r2SCAN on r2SCAN+rVV10 geometries gives a C atom (bonded to 3 H and N; one of 8 alike) of intact adsorbed Hf(NMe2)4 on bare (0001) β-Si3N4 (coverage = 0.67/nm2) (remark: the surface is metastable, as it has a lower form; partly dissociated, with a bond stretched by over 18%) a C Bader charge (ground state) of 0.40 e, a QTAIM charge of C in the presence of the core hole, including the hole's charge of -0.73 e, a Bader electron gain ΔN of the adsorbate in response to core ionization (overestimates the transferred charge) of 0.21 and a range of initial-state C 1s core-level shifts among like atoms (max − min) of 0.64 eV.
HSE06 ΔSCF on r2SCAN+rVV10 geometries gives a surface Hf atom (bonded to 6 O, and to F of the adsorbate; 3.1 Å below the adsorbate-free surface's top heavy atom) beside intact adsorbed XeF2 on HfO2 (amorphous, 6.7 surface OH per nm²) (coverage = 0.84/nm2) (remark: its lab check passed, but had no case like this; one small patch, and a learned potential made the glass; its calibration, in a metal, may not carry over; at best metastable, as a reacted form is lower; less sure for a transition metal in a compound) a BE(Hf 4f7/2) relative to E_vac of the surface prior to adsorption (single-line experimental calibration) of 20.95 eV.
r2SCAN + SOC + Boltzmann transport with a constant relaxation time gives La3Pt4Zn4 (#71) (crystal structure from r²SCAN, cell edges a, b, c in order of increasing length) (remark: the same calculation in r2SCAN missed its lab check on Hall coefficients for a constant mean free path; the mean Hall coefficient's sign depends on the scattering that is assumed; so anisotropic that a polycrystal's value can lie far from the mean) a 295 K ordinary Hall coeff. (low field, B along a, − for electrons, + for holes) of 7.97 ×10⁻¹⁰ m³/C, a low-field Hall coefficient R_0 for H ∥ b at T = 295 K of 2.09 ×10⁻¹⁰ m³/C, an ordinary weak-field Hall coefficient at 295 K with the field along the c axis (negative for electron-like carriers) of 0.625 ×10⁻¹⁰ m³/C and an orientation-averaged normal Hall coefficient at 295 K (low field, negative for n-type conduction) of 3.56 ×10⁻¹⁰ m³/C.
PBE0-D3(BJ) predicts that gaseous TiF4(NHMe2) has a Ti-F internuclear separation (center-ligand) of 1.769 angstrom, a Ti-N internuclear separation (center-ligand) of 2.294 angstrom, a q_IAO of the central Ti of 1.76 e and an atoms-in-molecules (AIM) charge of the central Ti atom of 2.48 e.
ωB97M-V/C-PCM//B3LYP-D4 gives HF2⁻ attack on a Si(OH)3-N(CH3)2 cluster representing SiCN with Si–N bond rupture in aqueous medium (with 3 extra explicit water molecules and 1 M etchant, via an associative route) (remark: this method missed its lab check; ωB97M-V's Si-N barriers are far below those from measured etch rates) a Gibbs free energy barrier at 25 °C (largest rise from the reactants or any preceding minimum) of 24.0 kJ/mol and a log10 of the Eyring rate constant per bond (s⁻¹) at 25 °C and 1 M etchant of 8.6.
ωB97M-V/SMD//B3LYP-D4 predicts that H3PO4-assisted hydrolysis of the Si-Br bond of Si(SiH3)3-Br (cluster model of halogen-etched Si) in water (with 3 extra explicit water molecules and 1 M etchant, via an associative route) (remark: this method missed its lab check; no saddle was found, so a constrained structure stands in for it) has a relative electronic energy of TS1 (Si–O bond forming, separated reactants = 0) of -21.2 kJ/mol.
harmonic transition-state theory on r2SCAN+rVV10//rev-vdW-DF2 gives O2(ad) → 2 O(ad) on Ir(111) (EtCp precoverage: 1.2 nm⁻²) (periodic surface cell of 1.61 square nanometres) (remark: the same calculation in rev-vdW-DF2 missed its lab check on clean surfaces' barriers) a log10 of the forward rate coefficient in s⁻¹ at 200 °C of 9.2, a log10 of the forward rate coefficient in s⁻¹ at 300 °C of 9.9, a log10 of the forward rate coefficient in s⁻¹ at 400 °C of 10.4 and a lg(k_rev/s⁻¹) at 300 °C, site-normalised, unit coverages of -10.5.
DFT-r2SCAN gives an H atom (of a hydroxyl; nearest O at 0.971 and 2.02 Å; its O has Ga at 1.92 Å (which has 5 O), Zn at 2.07 Å (5 O)) at interstitial H (charge -1; as a hydroxyl; nearest metals Ga at 2.4 Å, Zn at 2.5 Å, Zn at 2.5 Å, In at 2.6 Å and Ga at 2.8 Å) in amorphous In-Ga-Zn oxide (In:Ga:Zn = 1:2:1) (remark: such values missed their lab check, which had only other elements; a learned potential made the glass; metals trap two of the electrons, and in HSE06 such forms are almost never as stable as charge +1) a quadrupolar coupling C_Q(²H) of 0.273 MHz and an asymmetry parameter of the nuclear quadrupole interaction of 0.08.
r2SCAN+rVV10//rev-vdW-DF2 gives SiHI(a) → SiI(a) + H(a) on the Cu(111) facet (remark: not checked against measurements) a ΔE of reaction with adsorbates at infinite separation of 0.02 eV.
TASK on r2SCAN geometries gives InGaZnO4:Lu (R3m, 25% substitution on the Zn site, [Lu] = 3.1×10²¹ cm⁻³) (layered Ga/Zn ordering, periodically repeated neutral impurities, r2SCAN lattice of the pure host crystal, spin-orbit coupling not included) (remark: not checked against measurements) a dopant scattering strength for electrons 2.69 eV from the band edge at scattering vector 1.12 Å⁻¹, as rms matrix element times cell volume of 23 eV Å³.
DFT (LDA) gives cobalt-doped HfO2, monoclinic P21/c polymorph, 9.38% cation-site substitution, 4.69% of O sites vacant as compensation (0 GPa, Hf29Co3O61 quasirandom supercell, single configuration) (remark: not checked against measurements) a smallest of the three pseudocubic lattice parameters of 5.057 angstrom, an intermediate pseudocubic lattice parameter of 5.082 angstrom and a pseudocubic long-axis length of 5.226 angstrom.
DFT-PBEsol predicts that wurtzite Al0.67Sc0.33N alloyed with Ga at 16.7% of the cation sites ((0001) film, equibiaxial strain +1%, one SQS realization, cell contents Al24Sc16Ga8N48) (remark: the same calculation in r2SCAN+rVV10 missed its lab check) has a kt² of 26.1 %.
r2SCAN+rVV10 predicts that a gain peak (mostly the symmetric C-H stretch of CH3 bonded to O) in the infrared difference spectrum (after less before, reacting groups only, field normal to the surface, 20 cm-1 line width) of the step Si-H* + Si(nPr)(OMe)3 → Si-Si(nPr)(OMe)2* + MeOH on Si(100)-(2×1), with one H on each dimer atom (1.2 nm² cell) (remark: not checked against measurements; this method's intensities are noisy on Si and Ge, and weak ones by twofold or more; the product may have lower forms) has an IR intensity gained per cell (single-line equivalent at equal height) of 40 km/mol.
r2SCAN ΔSCF predicts that an In atom (neighbours O at 2.07, 2.23, 2.23, 2.23 and 2.25 Å; H at 1.87 Å; nearest metal Ga at 3.02 Å; 1.87 Å from the defect) at interstitial H (charge -1; as H on metal; nearest metals Ga at 1.9 Å, In at 1.9 Å, Ga at 3.2 Å, Ga at 3.2 Å and Ga at 3.4 Å) in InGaZnO4 in the amorphous state (remark: not checked against measurements; a learned potential made the glass; usually not the lowest form at this charge; includes a lasting rearrangement of the glass; without the cell's charged background, about 0.2 eV higher per unit of positive charge) has an In 3d binding energy relative to the average for indium in the defect-free film of -0.03 eV.
ωB97X-D3(BJ) gives gaseous PClBr2 (name: dibromochlorophosphine) a Hirshfeld atomic charge of P of 0.20 e, a Hirshfeld atomic charge of Cl of -0.07 e and a partial charge per Br atom (Hirshfeld) of -0.06 e.
CCSD(T)//ωB97X-D3(BJ) predicts that dissociative electron capture by AlF2(NH2) in the gas phase giving AlF2 + NH2⁻ (remark: not checked against measurements) has a 0 K thermochemical limit for the reaction of 3.90 eV.
rev-vdW-DF2//r2SCAN+rVV10 predicts that the reaction O-H* + Ru(EtCp)2 → O-Ru(EtCp)* + EtCpH (Ru(EtCp)2 = bis(ethylcyclopentadienyl)ruthenium) at a full inhibitor layer of butyl(dimethylamino)dimethylsilane (bound by SiMe2(nBu)(NMe2) + H* → SiC6H15* + C2H7N; 2.1 per nm²), less one molecule per cell, on a-SiO2 with an OH site density of 4.1 sites/nm² (1.45 nm² periodic slab model) (remark: not checked against measurements; one patch of a glass that a learned potential made; the separated products may be too high; the slab has a lower form) has an overall reaction energy, separated reactants to separated products of 1.81 eV.
DFT-PBEsol predicts that wurtzite AlN with La on 8.33% of the cation sites, with the dopants filling whole columns along c (stress-free, Al44La4N48 cell, single domain) (remark: not checked against measurements) has an elastic modulus C11 of 320 GPa, an elastic modulus C12 of 134 GPa, an elastic modulus C13 of 97 GPa, an elastic modulus C33 of 361 GPa and an elastic modulus C44 of 89 GPa.
HSE06 on r2SCAN+rVV10 geometries gives monoclinic (P21/c) ZrO2 with Zn on 3.12% of the cation sites and compensating vacancies on 1.56% of the O sites (stress-free, one quasi-random Zr31ZnO63 cell) (remark: not checked against measurements) a highest occupied level relative to that of the polar Pca2_1 phase, aligned at the anions of -0.06 eV and a conduction-band offset relative to the polar Pca21 phase (anion-aligned) of 0.14 eV.
r2SCAN+rVV10 predicts that a shorted metal-ferroelectric-metal structure of Pca2_1 ZrO2(001) with Re(0001) as top and bottom electrodes (single-domain film of 8 cation planes, atomically sharp contacts to hcp rhenium strained to match it, polarization with respect to the cubic fluorite phase) (remark: this method missed its lab check; the electrode is strained by up to 6.0%; includes any change in the interface's bonding) has a Φ_n(P away from electrode) − Φ_n(P toward electrode) of -0.59 eV, a change in electron Schottky barrier height on polarization reversal, scaled to a thick film (P away from minus toward the electrode) of -0.51 eV and an effective screening length λ of -0.041 angstrom.
DFT-r2SCAN gives a near-interface O vacancy with 2 incorporated H atoms in an amorphous Al2O3/bixbyite In2O3(001) stack (in bixbyite In2O3, 7.3 Å from interface 1) (remark: one site in one model; not checked against measurements) a binding energy (positive if bound) relative to 2 separate atoms of interstitial H 7.3 Å into the bixbyite In2O3 (Fermi level at the CBM of bixbyite In2O3) of -0.29 eV.
ωB97M-V/SMD//B3LYP-D4 with 12 explicit outer waters and a learned potential's vibrations predicts that the aqueous conversion of [Zr(C2H2O3)(OH)2(H2O)3] (pentagonal bipyramidal, singlet, ligand bound by 1 alcohol O and 1 carboxyl O) to [Zr(C2H3O3)(OH)3(H2O)] (octahedral, singlet, ligand bound by 1 alcohol OH and 1 carboxyl O, protonated at coordinated alcohol O) (balanced by liquid water; ligand, in any protonation state: glycolate) (remark: not checked against measurements; unsure by about 10 kJ/mol) has a standard free energy change ΔG° at 25 °C of 28.0 kJ/mol.
ωB97M(2)//PBE0-D3(BJ) gives the gas-phase reaction Ti(CH3CH(CH3)O)4 → Ti(CH3CH(CH2)O)(CH3CH(CH3)O)2 + CH3CH(CH3)OH (remark: not checked against measurements) an enthalpy of reaction at 298 K of 218.4 kJ/mol.
DFT-r2SCAN predicts that non-defect Zn-O bond near the interface of a-InGaZnO4 covered by a-HfO2 (0.4 Å into the amorphous HfO2 from interface 1, total charge 0, reaction: Zn-O + H2O → Zn-OH + H-O) (remark: one path at one site in one model; only H's modes are counted; not checked against measurements) has a zero-point energy correction to the forward activation energy, with hydrogen of -0.140 eV, a ZPE(TS) − ZPE(initial state), D isotope of -0.099 eV, a ΔZPE of the reverse barrier with hydrogen of -0.122 eV, a zero-point energy correction to the reverse barrier for deuterium of -0.087 eV, a ΔZPE of reaction for H of -0.017 eV and a zero-point energy contribution to ΔE of reaction, with deuterium of -0.012 eV.